r2SCAN+rVV10 gives a surface Al atom (bonded to 3 N, and to N of the adsorbate; level with the adsorbate-free surface's top heavy atom) beside intact adsorbed Hf(NEtMe)4 on bare AlN(10-10) (coverage 0.59 per nm²) (remark: partly dissociated, with a bond stretched by over 18%; at best metastable, as a reacted form is lower) a shortest bond length Al-N of 1.87 Å, a longest bond length Al-N of 1.90 Å and a bond length Al-N (to the adsorbate) of 1.92 Å.